compound  symmetry  theory  result
ordered Cs0.5Li0.5LaSe2  Cmcm  r2SCAN+rVV10 shifted to the HSE06 gap  refractive index at 589 nm (along a) 2.51; refractive index at 589 nm (along b) 2.45; refractive index at 589 nm (along c) 2.49
Cs2TlYCl6  P21/c  r2SCAN+rVV10 shifted to the HSE06 gap  refractive index at 589 nm (at 10° from a) 1.76; refractive index at 589 nm (at 44° from c) 1.76; refractive index at 589 nm (along b) 1.77
KLiPu2Cl8  P2/m  r2SCAN+rVV10 shifted to the HSE06 gap  refractive index at 589 nm (at 37° from a) 1.65; refractive index at 589 nm (along b) 1.72; refractive index at 589 nm (at 40° from c) 1.73
TlCu2Br2Cl  Cmcm  r2SCAN+rVV10 shifted to the HSE06 gap  refractive index at 589 nm (along a) 2.18; refractive index at 589 nm (along b) 2.10; refractive index at 589 nm (along c) 2.22
InAlO3  P63/mmc  r2SCAN shifted to the HSE06 gap  refractive index at 589 nm (across c) 1.89; refractive index at 589 nm (along c) 1.85
RbPu(AsO4)2  P-1  r2SCAN shifted to the HSE06 gap  refractive index at 589 nm (at 31° from a) 1.85; refractive index at 589 nm (at 22° from b) 1.89; refractive index at 589 nm (at 45° from c) 1.92
Ca3MnFe2O8  P21  r2SCAN+U shifted to the HSE06 gap  refractive index at 589 nm (along b) 2.35; refractive index at 589 nm (at 36° from a) 2.36; refractive index at 589 nm (at 36° from c) 2.37
Ca3Ta2O8  I41/a  r2SCAN shifted to the HSE06 gap  refractive index at 589 nm (across c) 1.98; refractive index at 589 nm (along c) 1.97
Sr2CaSbN  P4/mmm  r2SCAN+rVV10 shifted to the HSE06 gap  refractive index at 589 nm (across c) 3.34; refractive index at 589 nm (along c) 3.19
Na2PbUO6  R3  r2SCAN shifted to the HSE06 gap + spin-orbit coupling  refractive index at 589 nm (across c) 2.27; refractive index at 589 nm (along c) 2.26
C6H4Cl2CuN2  P21/c  r2SCAN+rVV10 shifted to the HSE06 gap  refractive index at 589 nm (at 7° from a) 1.64; refractive index at 589 nm (along b) 1.88; refractive index at 589 nm (nearly perpendicular to the ab plane) 1.91
ordered K1.5Na0.5MgSn  Pm  r2SCAN shifted to the HSE06 gap  refractive index at 589 nm (along b) 3.08; refractive index at 589 nm (at 28° from c) 3.49; refractive index at 589 nm (at 17° from a) 2.83